DFT results

TM run on Au2YMg (space group P4/mmm, No. 123), neutral yttrium vacancy, 32-atom supercell, elemental reference states finished: energy of formation = 2.24 eV
r2SCAN+rVV10+SOC run on Ga6Y (space group P4/nbm, No. 125), neutral antisite yttrium on the gallium sublattice (5-fold site), 28-atom supercell, Ga-rich conditions (remark: doubtful) finished: energy of formation = 3.70 eV
DFT (LDA) run on Nb2SSeTe2 (space group P3m1), neutral Se vacancy, 24-atom cell, from the pure elements (remark: doubtful: it includes the strain energy of another functional's geometry) finished: energy of formation = 2.61 eV
hybrid DFT (HSE06) run on ordered Hg0.5Zn0.5S (space group Pm, No. 6), neutral antisite sulfur on the mercury sublattice (site 1 of 3), 24-atom supercell, elemental reference states (remark: doubtful: it includes the strain energy of another functional's geometry) finished: energy of formation = 1.81 eV
DFT-PBEsol run on BiInAg4 (space group F-43m, No. 216), neutral antisite indium on the bismuth sublattice, 24-atom supercell, elemental reference states (remark: doubtful) finished: energy of formation = 0.10 eV
DFT (r2SCAN) run on Sn3WS5Se3 (space group Cm, No. 8), neutral selenium vacancy (site 2 of 3), 24-atom supercell, elemental reference states finished: energy of formation = -0.40 eV
WC run on ordered In0.5Ga0.5As0.5Sb0.5 (space group P-4m2, No. 115), neutral interstitial copper atom, 32-atom supercell, elemental reference states (remark: doubtful: it includes the strain energy of another functional's geometry) finished: energy of formation = 1.15 eV
hybrid DFT (HSE06) run on Ag2MgBa4 (space group P6_3/mmc, No. 194), neutral antisite magnesium on the silver sublattice, 42-atom supercell, elemental reference states (remark: doubtful: it includes the strain energy of another functional's geometry) finished: energy of formation = 0.59 eV
r2SCAN+SOC run on Cu8AgNiPt2 (space group P2/m, No. 10), neutral antisite copper on the platinum sublattice, 24-atom supercell, elemental reference states (remark: doubtful: it includes the strain energy of another functional's geometry) finished: energy of formation = 0.41 eV
rev-vdW-DF2 run on NbZrTe4 (space group C2/m, No. 12), neutral antisite tellurium on the niobium sublattice, 36-atom supercell, elemental reference states (remark: doubtful: it includes the strain energy of another functional's geometry) finished: energy of formation = 2.16 eV
DFT-PBEsol run on WNbTiN3 (space group P-6, No. 174), neutral antisite tungsten on the titanium sublattice, 36-atom supercell, elemental reference states finished: energy of formation = 2.87 eV
SOGGA run on Al4Co2Sc3 (space group P-6, No. 174), neutral antisite aluminum on the scandium sublattice, 27-atom supercell, elemental reference states (remark: doubtful: it includes the strain energy of another functional's geometry) finished: energy of formation = 0.78 eV
hybrid DFT (HSE06) run on Cu6Sr2As5 (space group I4/mmm, No. 139), neutral strontium self-interstitial, 26-atom supercell, elemental reference states (remark: doubtful: it includes the strain energy of another functional's geometry) finished: energy of formation = 1.34 eV
MS-PBEl run on V2Sc2Ge2N (space group I4/mmm, No. 139), neutral antisite vanadium on the germanium sublattice, 35-atom supercell, elemental reference states (remark: doubtful: it includes the strain energy of another functional's geometry) finished: energy of formation = 2.33 eV
DFT-PBEsol run on GaRh6Cr (space group P4/mmm, No. 123), neutral antisite gallium on the rhodium sublattice (next to 4 Ga and 8 Rh), 32-atom supercell, elemental reference states finished: energy of formation = -0.69 eV
hybrid DFT (HSE06) run on MoTaC2 (space group P-3m1, No. 164), neutral molybdenum vacancy, 36-atom supercell, elemental reference states (remark: doubtful: it includes the strain energy of another functional's geometry) finished: energy of formation = 5.28 eV